First-principles data

According to r²SCAN, the (100) surface of TiMoCu (P4/nmm) (6.2 Å film) has an average nearest-neighbor distance of 2.533 Å, a film thickness t from the outermost nuclear positions of 4.564 Å and a shortest interatomic distance of 2.476 Å. At the HISS level, the (11-20) surface of HgZn4Se2Te3 (R3m) (6.3 Å film) shows a computed E_gap of 2.61 eV.